Computed values

When V_Li[0] in HgLi (space group R-3m) (32-site supercell, μ_Li at the Li-rich limit) is calculated with GGA-PBEsol, the formation energy E_f is 0.93 eV.